Computed values

PBEsol run on Pd4BH2 (Cmmm) finished: ω_log = 16.4 meV, intrinsic London penetration depth = 45 nm, ξ0 (clean limit) = 3087 nm, λ⟨ω²⟩ = 1094 meV²
r²SCAN run on ScSbTe (P4/nmm) finished: ρ_calc = 6.36 g cm⁻³, decomposition energy (negative if stable) = 81 meV/atom, E_coh = 3.92 eV/atom, DOS(EF) = 0.18 per eV per atom
r²SCAN run on Nb12Ge3Sb (Fm-3), (312) slab finished: work function = 3.83 eV
PBEsol run on ScTiB4 (Pmma) finished: G = 239 GPa, tensile modulus = 533 GPa